Calculated properties

PBEsol predicts that the band of the O-H stretch of OH bonded to Ge (one mode per cell) at the reacting site before the step Ge-O-H* + HfCl4 → Ge-O-HfCl3* + HCl (earlier: GeCl4 binds at O-H and loses Cl as HCl, then H2O replaces the grafted group's Cl with OH, releasing HCl (three times)) on α-cristobalite SiO2(101) with 4.9 single silanols per nm² (1.6 nm² cell) (remark: not checked against measurements; rough, from few k-points) has an IR band intensity per simulation cell (sum over both field directions parallel to the surface) of 7.8 km/mol.